Simulation summary

Compound	Symmetry	Theory	E_f [eV/atom]
LiZrRhSn	F-43m	GGA-PBEsol	-0.80
Fe5Ga2Si	I4/mmm	GGA-PBEsol	-0.28